{"compound": "bare monoclinic-phase HfO2 (001) substrate", "system": "C atom (bonded to 3 H and Al; C-Al 1.95 Å) of intact adsorbed AlMe3, surface coverage 0.95 nm⁻²", "method": "r2SCAN+rVV10", "remark": "the surface is metastable, as it has a lower form; at best metastable, as a reacted form is lower", "shortest C-H bond distance [angstrom]": 1.09, "d_max(C–H) [angstrom]": 1.10, "vertical distance above the highest heavy atom of the adsorbate-free surface [angstrom]": 3.0}